First-principles data

amorphous oxide of In and Zn in the atomic ratio 2:1, O atom (neighbours Zn at 1.93 Å (which has 4 O), Zn at 2.00 Å (4 O), Zn at 2.02 Å (4 O), In at 2.33 Å (6 O); 3.11 Å from the defect) at an O vacancy (charge +1; the missing O was bonded to 2 In and 2 Zn; nearest metals In at 1.8 Å, Zn at 2.3 Å, Zn at 2.6 Å, In at 2.6 Å and Zn at 3.3 Å)
functional: DFT-r2SCAN
remark: a learned potential made the glass; it may ionize in a larger cell; this form is never the stable one in HSE06
s-orbital spin population in the atom's PAW sphere: 0.006 electrons
spin-up minus spin-down p occupancy of the atom's PAW sphere: 0.089 electrons

a-SiO2 (4.1 OH/nm²), etch step (*O)2SiF2 + PF5(g) → (*O)SiF3 + *OPF4 (PF5 breaking the Si-O back bond; once the site has reacted with 1 HF), central Si with r(Si–F) = 1.57, 1.58 Å and r(Si–O) = 1.59, 1.61 Å before reaction, scissile bond 1.59 Å, A_cell = 1.45 nm²
functional: r2SCAN+rVV10
remark: one patch of a glass that a learned potential made; one site of one small amorphous model; the surface is metastable, as it has a lower form
highest occupied orbital energy of the initial slab on the absolute vacuum scale: -8.03 eV
slab LUMO energy vs. vacuum before the reaction step: -1.70 eV
change in the slab's outward dipole per simulation cell on going from the unreacted surface to the saddle point: -0.13 e Å

alpha-CaF2, Na_Ca defect, dopant-favourable growth limit, (Δμ_Na, Δμ_Ca) = (-4.82, -10.54) eV with respect to the elements
functional: r2SCAN with HSE06 band edges + a polaron self-interaction correction
remark: not checked against measurements
defect formation energy at the valence band maximum (q = 0): 0.60 eV

polar orthorhombic (Pca21) ZrO2 with Ba on 3.12% of the cation sites and compensating vacancies on 1.56% of the O sites, (001) film at -1% biaxial strain, one quasi-random Zr31BaO63 cell, uniform polarization reversal with oxygen crossing the cation planes, through Pbcm
functional: DFT (LDA)
remark: not checked against measurements
switching barrier Eb: 124.2 meV per formula unit
energy difference between the reversed and initial states at fixed dopant positions: -0.1 meV per formula unit
spontaneous polarization Ps (half the switched charge along c): 62.8 μC/cm2

clean Si0.5Ge0.5(001)-(2×1), coherently strained to the Si lattice constant (−2.0%), reaction As (adatom) + Si (top layer) → As (top layer) + Si (adatom) (an adatom's exchange into the top layer), surface cell area 2.36 nm²
functional: rev-vdW-DF2//r2SCAN+rVV10
remark: not checked against measurements; one random arrangement of the alloy
ΔE‡: 0.84 eV
backward reaction barrier: 0.75 eV

w-GaN:Sc with Sc at 33.3% of cation sites, σ = 0, single SQS configuration, Ga32Sc16N48
functional: r2SCAN+rVV10
effective coordination number around Ga: 4.0
d_mean(Ga), bond length: 1.959 Å
effective coordination number around Sc: 4.0
d_mean(Sc), bond length: 2.077 Å
effective coordination number around N: 3.9
d_mean(N), bond length: 1.991 Å

bare monoclinic HfO2(001), O atom (bonded to C, and to Hf of the surface) of intact adsorbed acetic acid, coverage 0.95 per nm²
functional: r2SCAN ΔSCF on r2SCAN+rVV10 geometries
remark: not checked against measurements; the surface is metastable, as it has a lower form; at best metastable, as a reacted form is lower; a bond of the surface opens
O 1s BE shift (reference: O attached to C in AcOH vapor): -0.91 eV
O 1s XPS shift due to initial-state effects, relative to C-bound O in AcOH vapor: 1.11 eV
O 1s BE shift due to final-state effects, referenced to O bound to C in AcOH vapor: -2.02 eV

amorphous InGaZnO4, O atom (bonded to 1 In, 1 Ga and 1 Zn; 2.84 Å from the defect) at an O vacancy (charge 0; the missing O was bonded to 1 In, 2 Ga and 1 Zn; nearest metals Ga at 1.5 Å, Ga at 1.7 Å, Zn at 2.2 Å, In at 2.4 Å and Ga at 3.5 Å)
functional: DFT-r2SCAN
remark: not checked against measurements; a learned potential made the glass; with the core hole its sign may differ
O 1s BE shift (initial state only) vs. mean O BE of the defect-free film: -0.23 eV
defect-induced initial-state shift in the O 1s binding energy of the same atom: -0.09 eV

a parallel bilayer of MoSe2 sliding from AbA BcB to AbA CaC stacking, at +2% biaxial strain, sites lettered from the bottom, anions in capitals
functional: rev-vdW-DF2
remark: not checked against measurements; sensitive to the choice of valence shells
formation energy of a shear domain wall within the FK model: 0.891 eV/nm
energy per unit length of a tensile strain soliton (FK model): 1.432 eV/nm
tensile domain-wall width w from the Frenkel-Kontorova (FK) model: 5.47 nm

a-In–Ga–Zn–O with cation ratio In:Ga:Zn = 1:3:6, O atom (of a hydroxyl; neighbours Ga at 1.99 Å (which has 4 O), Zn at 2.03 Å (4 O), Zn at 2.15 Å (4 O); H at 0.969 Å; 0.97 Å from the defect) at interstitial H (charge +1; as a hydroxyl; nearest metals Ga at 2.4 Å, Zn at 2.4 Å, Zn at 2.6 Å, Ga at 3.2 Å and Zn at 3.4 Å)
functional: HSE06 on r2SCAN geometries
remark: such values missed their lab check; a learned potential made the glass
nuclear quadrupole coupling constant C_Q of ¹⁷O: -6.30 MHz
quadrupole asymmetry parameter η: 0.38

a-In–Ga–Zn–O with cation ratio In:Ga:Zn = 3:1:1, O atom (bonded to 2 In, 1 Ga and 1 Zn; 3.83 Å from the defect) at an O vacancy holding one H (charge +1; as H on metal; the missing O was bonded to 3 In; nearest metals In at 2.1 Å, In at 2.1 Å, In at 2.1 Å, Ga at 3.5 Å and In at 3.8 Å)
functional: DFT-r2SCAN
remark: such values missed their lab check; a learned potential made the glass
nuclear quadrupole coupling constant C_Q of ¹⁷O: 2.59 MHz
quadrupole asymmetry parameter η: 0.60

a-In–Ga–Zn–O with cation ratio In:Ga:Zn = 2:3:1, O atom (neighbours Zn at 2.00 Å (which has 4 O), In at 2.19 Å (6 O), In at 2.23 Å (4 O), In at 2.25 Å (6 O); 3.45 Å from the defect) at an O vacancy (charge +1; the missing O was bonded to 1 In, 1 Ga and 1 Zn; nearest metals In at 1.9 Å, Zn at 2.3 Å, Ga at 2.6 Å, In at 3.0 Å and In at 3.2 Å)
functional: LAK on r2SCAN geometries
remark: a learned potential made the glass; this form is never the stable one in HSE06
s-orbital spin population in the atom's PAW sphere: 0.006 electrons
spin-up minus spin-down p occupancy of the atom's PAW sphere: 0.044 electrons

gas-phase dissociation MoCp(allyl) → MoCp + allyl
functional: PBE0-D3(BJ)//ωB97X-D3(BJ)
remark: not checked against measurements; a ground state's spin is unsure
ΔE_diss(0 K): 3.61 eV

gas-phase reaction ZnH(NHtBu) → Zn + tBuNH2
functional: ωB97M(2)//PBE0-D3(BJ)
remark: not checked against measurements
enthalpy of reaction at 298 K: 9.4 kJ mol⁻¹

gas-phase reaction BH3(NH3) → BH3 + NH3
functional: a collision-limit estimate on ωB97M(2)//PBE0-D3(BJ)
remark: not checked against measurements
maximum possible log10 k∞ at 200 °C, k∞ in s⁻¹: 4.5
maximum possible log10 k∞ at 300 °C, k∞ in s⁻¹: 6.8
maximum possible log10 k∞ at 400 °C, k∞ in s⁻¹: 8.3

clean rutile TiO2(110) surface after O → 2 Cl exchange at 2.6 O sites per nm², surface unit cell of 1.15 nm²
functional: r2SCAN+rVV10
remark: a rebuilt layer, which a real surface needn't reach; sensitive to the slab's thickness
number of severed backbonds in the slab cell: 1

diamond cubic Si, Mn_i defect, charge +2, spin 5/2, about Td symmetry, nucleus: Mn with 10 Si at 2.48 to 2.77 Å, part of the defect and with the most spin
functional: PBEsol on HSE06 geometries
Voronoi atomic spin population ρ: 3.255 electrons

monoclinic P21/c Hf0.5Zr0.5O2 with 6.25% cation-site Pb doping and 3.12% of O sites vacant for charge compensation, σ = 0, single SQS configuration, Hf15Zr15Pb2O62
functional: r2SCAN+rVV10
mass per unit volume: 8.146 g/cm³
effective polar phonon frequency ω_eff: 331 cm^-1

the gas-phase dissociation C6F5 → C6F4 (SMILES Fc1c#cc(F)c(F)c1F) + F, parent molecule: pentafluorophenyl radical
functional: r2SCAN-D4//ωB97X-D3(BJ)
remark: not checked against measurements
ΔE_diss(0 K): 4.14 eV

C1 N4 Si2 (Aea2, orthorhombic), As_C defect
functional: r2SCAN with HSE06 band edges + a polaron self-interaction correction
remark: the host's gap may be too narrow; this method missed its lab check
(0/-) charge transition level above the VBM: 2.53 eV
(0/-) charge transition level below the CBM: 3.24 eV

CuAu-ordered GaAlAs2 (P-4m2, tetragonal), Cl_i defect, atomically ordered alloy, each species in equilibrium with its pure elemental phase
functional: r2SCAN with HSE06 band edges
remark: a lower state may be missing; not checked against measurements
formation energy ΔEf with the Fermi level at the center of the bandgap: 1.71 eV
preferred defect charge q with the electron chemical potential at mid-gap: 1 e

gas-phase dissociative ionization e⁻ + Sc(MeCp)3 → Sc(MeCp)2⁺ + MeCp + 2 e⁻
functional: PBE0-D3(BJ)//ωB97X-D3(BJ)
remark: not checked against measurements
minimum energy thermochemically required for the reaction at 0 K: 7.85 eV

the aqueous conversion of [GaF2(OH)(H2O)3] (octahedral, singlet) to [GaF2(OH)(H2O)] (tetrahedral, singlet), balanced by liquid water
functional: LC-ωPBE-D3(BJ)/SMD//B3LYP-D4 with no outer waters
remark: not checked against measurements
ΔG° at 25 °C: -15.2 kJ mol⁻¹

w-AlN:Y with Y at 16.7% of cation sites, (0001) growth plane, +2% biaxial strain, disorder represented by a single quasi-random Al40Y8N48 supercell
functional: DFT (LDA)
remark: the same calculation in r2SCAN+rVV10 missed its lab check
thickness-extensional coupling factor squared, k_t²: 17.4 %